First-principles data

| Compound | Symmetry | Case | Functional | Remark | Result | lab value |
|---|---|---|---|---|---|---|
| Pb3BaO4 | No. 190 | - | DFT-r2SCAN | - | elastic Debye temperature θ_D 179.1 K | - |
| lead(II,IV) oxide | No. 14 | using the Sn3O4 cell parameters | N12 | - | calculated bandgap 1.84 eV | unstrained Pb3O4 (red lead, P42/mbc): band gap 2.14 eV |
| Pb4SnSe3Te2 | I4mm | -1% biaxial strain in the (001) plane | PET-OMAD-S (machine-learned potential) | - | V/N 29.6 Å3/atom | - |
| C42H24N16S2 | No. 2 | - | r2SCAN+rVV10 | - | V/N 11.0 Å3/atom | - |
| HfTiS4 | I-4 | - | DFT-PBEsol | - | c13 12.25 GPa; c33 28.74 GPa; c44 10.03 GPa; ν_H 0.239; polycrystalline longitudinal sound velocity 2.428 km/s; shear sound speed (polycrystalline) 1.422 km/s | - |
| Ge6Si5C3 | No. 8 | ε_[001] = +2%, uniaxial | DFT-PBEsol | - | DOS near E_F (about ±0.4 eV) 0.114 states/eV per atom; strain energy per atom 2.809 meV atom⁻¹; uniaxial stress (tension positive) 2.823 GPa | - |
| ReW2S4Se2 | No. 8 | under an applied pressure of 4 GPa | r2SCAN+D3(BJ) | - | DOS near E_F (about ±0.2 eV) 0.454 states/eV per atom | - |
| SrMg | No. 221 | - | TPSS | - | formation energy per atom -0.05 eV per atom | - |
| BaScRhO6 | P-31c | -1% biaxial strain in the (0001) plane | DFT-HSE06 | - | calculated bandgap 0.00 eV | - |
| Ta5Ti3 | Im-3m | on the lattice of Ta5W3 | PET-OMat-S (machine-learned potential) | - | minimum optical phonon frequency ω_min at the Γ point (imaginary modes negative) -46.58 cm-1 | - |
| bismuth sodium titanate | No. 146 | (0001) biaxial strain, ε = +1.2% | DFT-r2SCAN | doubtful | electron band mass 1.61 m_e | - |
| Zn3Hg4Se2Te5 | No. 160 | - | BEEF-vdW | - | formation energy per atom -0.23 eV per atom | - |
| MnPtO4 | C2/m | - | PBEsol+DMFT | - | largest persistent d-electron local moment in the paramagnet 3.000 Bohr magnetons; max. instantaneous d moment 3.192 Bohr magnetons | - |
| GaIn3As4 | No. 38 | (001) biaxial strain, ε = +3% | DFT-PBEsol | - | lattice constant a 4.362 Å; cell parameter along the b axis 10.77 Å; cell parameter along the c axis 9.929 Å; volumetric mass density 5.082 g cm⁻³; mean nearest-neighbor separation 2.583 Å; shortest As–neighbor distance in the first coordination shell 2.524 Å | - |
| zinc silicon phosphide | No. 39 | - | evGW0@r2SCAN | - | calculated min. direct gap 1.005 eV | ZnSiP2 (chalcopyrite, I-42d): smallest direct gap 2.96 eV (298 K, at Gamma) |
| LaYAl2O6 | R32 | - | DFT (LDA) | - | calculated bandgap 4.54 eV | - |